Computed values

| Formula | Case | Method | Remark | Enthalpy of mixing from the two-dimensional end members CdMnCl$_4$ and CdMnBr$_4$ of the same structure type [meV atom⁻¹] |
|---|---|---|---|---|
| Br1 Cd1 Cl3 Mn1 | freestanding sheet | WC | doubtful: it includes the strain energy of another functional's geometry | 1.912 |